DFT results

Compound  Symmetry  System  Theory  Remark  Result
MAX-phase V₂CGa  -  -  DFT-HSE06  -  computed band gap Eg 0.0 eV
ordered AlP₀.₈As₀.₂  I4̄m2  uniaxial strain ε = -2.4% along [100]  DFT-PBEsol  -  average volume per atom 21 Å^3/atom
Ga₂In₄P₃As₃  P3m1  at p = 1 GPa  r2SCAN50  -  computed lowest direct band-gap energy E_dir 3.111 eV
TaYO₄  I4̄m2  -  DFT (LDA)  -  static k value 88
RbCsY2Se4  P-6m2  -  DFT-r2SCAN  -  average volume per atom 32 Å^3/atom
ordered Ga₀.₅Al₀.₅P₀.₂₅As₀.₇₅  R3m  in the In₂Al₂PAs₃ lattice  DFT-r2SCAN  -  average nearest-neighbour interatomic distance 2.511 Å; average Ga-site bond length (4 nearest neighbors) 2.520 Å
Pb₃CdS₃Se  R3m  -  DFT-r2SCAN  -  directional harmonic mean hole mass ⟨1/mh*⟩⁻¹ 0.323 m₀
FeB-type TiSi  Pnma  -  DFT-HSE06  without LO-TO splitting  ω_max(Γ) 473 cm-1
ordered Sc₀.₂Ga₀.₄Al₀.₄N  R3m  (0001) biaxial strain, ε = -0.5%  DFT-HSE06  without LO-TO splitting  ω_max(Γ) 821 cm-1
MnNiAl  P4/nmm  -  PET-OMat-S (machine-learned potential)  without LO-TO splitting  ω_max(Γ) 351 cm-1
Ga₅N₂As₃  Imm2  -  DFT-HSE06  -  average volume per atom 18 Å^3/atom
ordered In₀.₅Al₀.₅Sb₀.₂₅As₀.₇₅  P4̄m2  uniaxial strain ε = +0.75% along [001]  DFT-r2SCAN  -  average volume per atom 27 Å^3/atom
ordered In₀.₅Al₀.₂₅Ga₀.₂₅Te  P1  -  DFT-r2SCAN  -  lowest zone-center optical phonon frequency (negative if imaginary) 16.93 cm-1
ordered HgS₀.₂₅Se₀.₅Te₀.₂₅  R3m  -  PET-OMat-S (machine-learned potential)  -  lowest zone-center optical phonon frequency (negative if imaginary) 18.84 cm-1
Hf2VNbN4  P3m1  -  DFT-PBEsol  -  D(E) averaged from about 0.2 eV below to about 0.2 eV above EF 0.389 states/eV per atom; VRH shear modulus G 157.6 GPa; E_VRH 402.1 GPa; elastic constant C11 543.4 GPa; elastic constant C12 154.8 GPa; elastic constant C13 177.8 GPa
ordered SrS₀.₂₅Se₀.₇₅  P4/mmm  -  HSE03  -  computed lowest direct band-gap energy E_dir 2.935 eV